PBEsol run on Fe8Co4SiGe3 (P-43m, cubic) finished: formation energy from the elements = -0.25 eV atom⁻¹
PET-MAD-S 1.6+D3(BJ) (machine-learned potential) run on Zn2SnGeS6 (R3) finished: formation energy from the elements = -0.59 eV atom⁻¹
HSE06 run on MnFePtNi3 (P4mm) (remark: doubtful: it includes the strain energy of another functional's geometry) finished: formation energy from the elements = -0.18 eV atom⁻¹
HSE06 run on NbSi2C3 (Imm2, orthorhombic) (remark: doubtful: it includes the strain energy of another functional's geometry) finished: formation energy from the elements = 0.09 eV atom⁻¹